compound; space group; method; formation energy [eV per atom]
Ba2MgTeO6; Fm-3m; rSCAN; -2.5